First-principles data

Ti on Ga's site near the interface of amorphous HfO2 on amorphous InGa3Zn2O8, 3.0 Å into the amorphous InGa3Zn2O8 from interface 1
functional: TASK
remark: one site in one model; shallow levels aren't counted
q for E_VBM ≤ EF ≤ E_CBM in a-InGa3Zn2O8: 1 e